TM gives trigonal CdLiKO2 [P3m1, #156] a V/N of 14.5 Å^3/atom.

PBEsol0 predicts that trigonal VZrI6 [P-31m, #162] (under an applied pressure of 8 GPa) (remark: not the ground state) has a calculated E_gap of 1.65 eV.